Q: What does r2SCAN meta-GGA give for the (100) surface of BaNi2Ga2 (I4/mmm) (10.4 Å film)?
A: The work function φ is 3.20 eV.

Task: estimate the DFT (PBEsol) result for the (100) surface of PdAu2Sn6 (C2/m) (15.1 Å film).
Answer: work function φ 4.41 eV

Task: estimate the r2SCAN+D3(BJ) result for a (111)-oriented cubic Sn2Ti6O surface (Fm-3m) (slab thickness = 9.5 Å).
Answer: work function φ 4.28 eV

Q: What does vdW-DF-cx give for the (110) surface of Hf4Mn (I4/m) (10.9 Å film)?
A: The work function φ is 3.83 eV.

Q: What does DFT (PBEsol) give for the (110) surface of Sr3Cu2In4 (C2/m) (8.6 Å film) (remark: doubtful: the cells may differ in a second way, such as a distortion that only some of them made, so their differences needn't come from the stated change)?
A: The work function φ is 3.22 eV.

Q: What does DFT-LDA give for a (001)-oriented monoclinic Bi2Ni3Te2 surface (C2/m) (slab thickness = 11.5 Å)?
A: The work function φ is 4.54 eV.

Task: estimate the HSE06 hybrid DFT result for a (110) film of Sn (about 8 Å thick, with Bi for the outermost Sn).
Answer: work function φ 4.03 eV

Task: estimate the DFT-LDA result for the (100) surface of Sr2Sb (I4/mmm) (7.4 Å film).
Answer: work function φ 2.83 eV

Q: What does HISS give for a (100)-oriented orthorhombic Ni2La2Ca surface (Cmmm) (slab thickness = 8.3 Å)?
A: The work function φ is 2.35 eV.

Task: estimate the r2SCAN meta-GGA result for the (010) surface of TaNbCo2 (P21/m) (3.9 Å film).
Answer: work function φ 4.49 eV

Q: What does HISS give for a (100)-oriented monoclinic Cu8Au2Si surface (C2/m) (slab thickness = 19.0 Å)?
A: The work function φ is 4.46 eV.

Task: estimate the HSE06 hybrid DFT result for a (10-10)-oriented hexagonal Al3PtY3Si2 surface (P-62m) (slab thickness = 17.8 Å).
Answer: work function φ 2.92 eV

Q: What does DFT-LDA give for a (100)-oriented monoclinic Sn2Ag3Au4 surface (C2/m) (slab thickness = 13.1 Å)?
A: The work function φ is 4.55 eV.

Q: What does DFT (PBEsol) give for a (100)-oriented orthorhombic Cu2Au3Pd3 surface (Immm) (slab thickness = 5.9 Å)?
A: The work function φ is 5.16 eV.

Q: What does DFT (PBEsol) give for a (11-20)-oriented CsNiCl3-type rubidium cobalt trichloride surface (slab thickness = 6.9 Å)?
A: The work function φ is 4.94 eV.

Task: estimate the N12 result for a (110)-oriented tetragonal Al2Ag2Y surface (P4/nmm) (slab thickness = 6.4 Å).
Answer: work function φ 3.65 eV